DFT results

When CaIn2Se4 (space group R-3m, no. 166) is calculated with an optimally tuned hybrid (PBE-based), the tuned percentage of short-range HF exchange is 38.5 % and the second central moment of the Wannier function used in the tuning procedure is 2.33 Å². We ran an optimally tuned hybrid (PBE-based) on Ca2Sn3O8 (space group C2/m, no. 12) and found that its tuned percentage of short-range HF exchange is 26.4 % and its second central moment of the Wannier function used in the tuning procedure is 0.97 Å². We ran an optimally tuned hybrid (PBE-based) on PbTi(BO3)2 (space group R-3, no. 148) and found that its tuned percentage of short-range HF exchange is 27.7 % and its second central moment of the Wannier function used in the tuning procedure is 0.98 Å². When Sr2ZnN2 (space group I4/mmm, no. 139) is calculated with an optimally tuned hybrid (PBE-based), the tuned percentage of short-range HF exchange is 15.0 % and the second central moment of the Wannier function used in the tuning procedure is 2.25 Å². We ran an optimally tuned hybrid (PBE-based) on MgHgCd2S4 (space group I-42m, no. 121) and found that its tuned percentage of short-range HF exchange is 30.8 % and its second central moment of the Wannier function used in the tuning procedure is 2.73 Å². We ran an optimally tuned hybrid (PBE-based) on ReTeSe (space group P-1) and found that its tuned percentage of short-range HF exchange is 19.7 % and its second central moment of the Wannier function used in the tuning procedure is 3.75 Å². We ran an optimally tuned hybrid (PBE-based) on RbGeIO6 (space group P312, no. 149) and found that its tuned percentage of short-range HF exchange is 29.3 % and its second central moment of the Wannier function used in the tuning procedure is 2.65 Å². We ran an optimally tuned hybrid (PBE-based) on GaAl2Te3 (space group C2/m, no. 12) and found that its tuned percentage of short-range HF exchange is 33.5 % and its second central moment of the Wannier function used in the tuning procedure is 3.01 Å². We ran an optimally tuned hybrid (PBE-based) on PbUO4 (space group Pbcm, no. 57) and found that its tuned percentage of short-range HF exchange is 19.0 % and its second central moment of the Wannier function used in the tuning procedure is 2.52 Å². When Na4AgCl5 (space group Immm) is calculated with an optimally tuned hybrid (PBE-based), the tuned percentage of short-range HF exchange is 40.1 % and the second central moment of the Wannier function used in the tuning procedure is 0.76 Å². When Cd2SnGeP4 (space group I-4, no. 82) is calculated with an optimally tuned hybrid (PBE-based), the tuned percentage of short-range HF exchange is 20.5 % and the second central moment of the Wannier function used in the tuning procedure is 3.08 Å². When AgCdInS3 (space group P21) is calculated with an optimally tuned hybrid (PBE-based), the tuned percentage of short-range HF exchange is 27.5 % and the second central moment of the Wannier function used in the tuning procedure is 2.12 Å². We ran an optimally tuned hybrid (PBE-based) on SrAg2SnS4 (space group I222, no. 23) and found that its tuned percentage of short-range HF exchange is 27.9 % and its second central moment of the Wannier function used in the tuning procedure is 2.17 Å². When BaTe2F10 (space group C2/c, no. 15) is calculated with an optimally tuned hybrid (PBE-based), the tuned percentage of short-range HF exchange is 45.5 % and the second central moment of the Wannier function used in the tuning procedure is 4.46 Å². When La2SiO4Se (space group Pbcm, no. 57) is calculated with an optimally tuned hybrid (PBE-based), the tuned percentage of short-range HF exchange is 36.1 % and the second central moment of the Wannier function used in the tuning procedure is 2.68 Å². When orthorhombic AgGaS2 is calculated with an optimally tuned hybrid (PBE-based), the tuned percentage of short-range HF exchange is 28.2 % and the second central moment of the Wannier function used in the tuning procedure is 2.08 Å². We ran an optimally tuned hybrid (PBE-based) on BaZnOTe (space group Cmcm, no. 63) and found that its tuned percentage of short-range HF exchange is 34.0 % and its second central moment of the Wannier function used in the tuning procedure is 3.55 Å². We ran an optimally tuned hybrid (PBE-based) on chalcopyrite ZnGeP2 and found that its tuned percentage of short-range HF exchange is 21.5 % and its second central moment of the Wannier function used in the tuning procedure is 3.05 Å². When K4CdAs2 (space group R-3m) is calculated with an optimally tuned hybrid (PBE-based), the tuned percentage of short-range HF exchange is 26.1 % and the second central moment of the Wannier function used in the tuning procedure is 3.77 Å². We ran an optimally tuned hybrid (PBE-based) on Cu2GeSe2S (space group Cmc21) and found that its tuned percentage of short-range HF exchange is 25.1 % and its second central moment of the Wannier function used in the tuning procedure is 4.07 Å². When Ta2As4O15 (space group P21, no. 4) is calculated with an optimally tuned hybrid (PBE-based), the tuned percentage of short-range HF exchange is 27.7 % and the second central moment of the Wannier function used in the tuning procedure is 1.28 Å². When AgMg2InSe4 (space group Cm, no. 8) is calculated with an optimally tuned hybrid (PBE-based), the tuned percentage of short-range HF exchange is 33.2 % and the second central moment of the Wannier function used in the tuning procedure is 2.39 Å². We ran an optimally tuned hybrid (PBE-based) on PbHfS3 (space group Pnma) and found that its tuned percentage of short-range HF exchange is 25.0 % and its second central moment of the Wannier function used in the tuning procedure is 3.94 Å². When K2SnTe5 (space group I4/mcm) is calculated with an optimally tuned hybrid (PBE-based), the tuned percentage of short-range HF exchange is 32.5 % and the second central moment of the Wannier function used in the tuning procedure is 2.89 Å². When AlSiTe (space group R-3m, no. 166) is calculated with an optimally tuned hybrid (PBE-based), the tuned percentage of short-range HF exchange is 20.9 % and the second central moment of the Wannier function used in the tuning procedure is 2.35 Å². When La4Ti3O12 (space group R-3, no. 148) is calculated with an optimally tuned hybrid (PBE-based), the tuned percentage of short-range HF exchange is 21.4 % and the second central moment of the Wannier function used in the tuning procedure is 1.36 Å². When Cd3Zn2TeSe4 (space group Imm2) is calculated with an optimally tuned hybrid (PBE-based), the tuned percentage of short-range HF exchange is 34.0 % and the second central moment of the Wannier function used in the tuning procedure is 3.50 Å². We ran an optimally tuned hybrid (PBE-based) on Li4WO5 (space group I4) and found that its tuned percentage of short-range HF exchange is 26.3 % and its second central moment of the Wannier function used in the tuning procedure is 1.02 Å². When Ag2ZnSnTe4 (space group I-4) is calculated with an optimally tuned hybrid (PBE-based), the tuned percentage of short-range HF exchange is 31.1 % and the second central moment of the Wannier function used in the tuning procedure is 3.18 Å². We ran an optimally tuned hybrid (PBE-based) on Sc4In2O9 (space group P-3c1, no. 165) and found that its tuned percentage of short-range HF exchange is 24.3 % and its second central moment of the Wannier function used in the tuning procedure is 3.08 Å². We ran an optimally tuned hybrid (PBE-based) on beta-Zn2V2O7 (space group C2/m, no. 12) and found that its tuned percentage of short-range HF exchange is 20.4 % and its second central moment of the Wannier function used in the tuning procedure is 1.00 Å². When CuAlSeS (space group Cc, no. 9) is calculated with an optimally tuned hybrid (PBE-based), the tuned percentage of short-range HF exchange is 26.5 % and the second central moment of the Wannier function used in the tuning procedure is 3.41 Å².